single W adatom on Cu(111) with Ag in a quarter of its top layer by transition-state theory on r²SCAN+rVV10 (remark: not checked against measurements; the added element's arrangement is assumed) => rate per path of hopping in the easiest direction (25 °C) 9800 s⁻¹, rate per path of hopping in the easiest direction (100 °C) 450000 s⁻¹, rate per path of hopping in the easiest direction (250 °C) 3.6e+07 s⁻¹, rate per path of hopping in the easiest direction (400 °C) 4e+08 s⁻¹
individual Co adatom on Ru(0001) in the presence of 0.25 ML of coadsorbed N by transition-state theory on RPBE with PBEsol's prefactor (remark: not checked against measurements; the added element's arrangement is assumed) => rate per path of hopping in the easiest direction (25 °C) 1.3e+06 s⁻¹, rate per path of hopping in the easiest direction (100 °C) 2.7e+07 s⁻¹, rate per path of hopping in the easiest direction (250 °C) 8.9e+08 s⁻¹, rate per path of hopping in the easiest direction (400 °C) 6.1e+09 s⁻¹
single Pb adatom on a WS2 monolayer by transition-state theory on rev-vdW-DF2 with r²SCAN+rVV10's prefactor (remark: the same calculation in r2SCAN+rVV10 missed its lab check on barriers) => rate per path of hopping in the easiest direction (25 °C) 7.9e+07 s⁻¹, rate per path of hopping in the easiest direction (100 °C) 4.7e+08 s⁻¹, rate per path of hopping in the easiest direction (250 °C) 3.5e+09 s⁻¹, rate per path of hopping in the easiest direction (400 °C) 1.1e+10 s⁻¹
lone Au adatom on 1.5% biaxially compressed W(110) by transition-state theory on r²SCAN+rVV10 (remark: not checked against measurements) => rate per path of hopping in the easiest direction (25 °C) 3e+07 s⁻¹, rate per path of hopping in the easiest direction (100 °C) 2.4e+08 s⁻¹, rate per path of hopping in the easiest direction (250 °C) 2.4e+09 s⁻¹, rate per path of hopping in the easiest direction (400 °C) 8.9e+09 s⁻¹
lone B ad-atom directly on ZrN(100), with no layer in between by transition-state theory on r²SCAN+rVV10 (remark: this method missed its lab check on barriers; the program warned about an electronic state) => rate per path of hopping in the easiest direction (25 °C) 4.5e-27 s⁻¹, rate per path of hopping in the easiest direction (100 °C) 3.6e-19 s⁻¹, rate per path of hopping in the easiest direction (250 °C) 3.8e-10 s⁻¹, rate per path of hopping in the easiest direction (400 °C) 3.8e-05 s⁻¹
single ruthenium adatom on one pseudomorphic layer of Ru on Pt(111) by transition-state theory on RPBE with PBEsol's prefactor (remark: not checked against measurements; the added element's arrangement is assumed) => rate per path of hopping in the easiest direction (25 °C) 3700 s⁻¹, rate per path of hopping in the easiest direction (100 °C) 230000 s⁻¹, rate per path of hopping in the easiest direction (250 °C) 2.6e+07 s⁻¹, rate per path of hopping in the easiest direction (400 °C) 3.6e+08 s⁻¹
one W adatom on strained Ir(111) (ε_xx = ε_yy = +1.5%) by transition-state theory on r²SCAN+rVV10 (remark: not checked against measurements) => rate per path of hopping in the easiest direction (25 °C) 9.9 s⁻¹, rate per path of hopping in the easiest direction (100 °C) 2000 s⁻¹, rate per path of hopping in the easiest direction (250 °C) 850000 s⁻¹, rate per path of hopping in the easiest direction (400 °C) 2.4e+07 s⁻¹
single Na atom adsorbed on monolayer 1T-HfS2 by transition-state theory on HSE06//r²SCAN+rVV10 with r²SCAN+rVV10's prefactor (remark: the same calculation in r2SCAN+rVV10 missed its lab check on barriers; the program warned about an electronic state; may depend on the cell and k-mesh; only a scale, as the barrier is under 3 kT) => rate per path of hopping in the easiest direction (250 °C) 1.7e+11 s⁻¹, rate per path of hopping in the easiest direction (400 °C) 3.1e+11 s⁻¹